DFT results

ordered GeS0.25Se0.75 (Pm), neutral antisite Ge on the S sublattice (GeS), 32-atom cell, from the pure elements; PET-OMat-S (machine-learned potential) (remark: doubtful: it includes the strain energy of another functional's geometry); formation energy: 2.08 eV